Computed values

O-covered Os(0001) prepared by dosing 1000 L of O₂ at 250 K by kinetic Monte Carlo on BEEF-vdW (VASP) -> oxygen coverage 0.70 ML
oxygen on Rh(111), after 100 L of O2 at 300 K by kinetic Monte Carlo on r2SCAN (VASP) -> oxygen coverage 0.36 ML
O-covered Pd(111) prepared by dosing 3 L of O₂ at 350 K by kinetic Monte Carlo on r2SCAN (VASP) -> oxygen coverage 0.06 ML